[DFT (PBEsol)] ZrTe2O8, 2D sheet (remark: doubtful): calculated energy gap = 2.74 eV
[DFT (PBEsol)] HgCdSTe (space group P3m1), on the lattice of HgZnSTe: mean NN distance = 2.515 Å, mean first-shell distance at the Cd site = 2.435 Å
[PBE0] copper diselenite (space group C2/c) (remark: not the ground state): net spin moment = 0.12 μB per atom
[GW (G₀W₀@PBE)] lead bismuth selenide Pb2Bi2Se5 (space group P-3m1): calculated energy gap = 0.60 eV
[SevenNet-0+D3(BJ) (machine-learned potential)] NaMgHI2 (space group P2/m): lowest zone-center optical phonon frequency (negative if imaginary) = 40.39 cm-1
[HSE06@PBE] ordered Mg0.5Zn0.5Al2O4 (space group F-43m), at 20 GPa: calculated minimum vertical band gap = 6.987 eV
[r2SCAN meta-GGA] lanthanum aluminum arsenide La2AlAs3 (space group P-6m2), on the lattice of Y2AlAs3: average DOS within approximately ±0.2 eV of the Fermi level = 0.527 states/eV per atom
[DFT (PBE)] rhenium trioxide (space group P6322), +3% biaxial strain in the (0001) plane: calculated energy gap = 0.00 eV; vs observed: unstrained ReO3 (Pm-3m): band gap 0 eV (metallic, no gap)